First-principles data

* cesium thorium selenide (Cs₂ThSe₃) (C2/m, No. 12): r²SCAN+rVV10 energy to give off solid Se 3.43 eV per Se atom, mass that the first step gives off as Se 9.0 %
* LiBiSe2 (R-3m): r²SCAN+rVV10 energy to give off solid Se 0.79 eV per Se atom, mass that the first step gives off as Se 31.7 %
* copper scandium selenide (CuScSe₂) (P3m1, No. 156): r2SCAN meta-GGA (remark: the crystal is unstable) energy to give off solid Se 0.42 eV per Se atom
* BaMg3Se4 (P-3m1): r2SCAN meta-GGA (remark: the crystal is unstable) energy to give off solid Se 2.60 eV per Se atom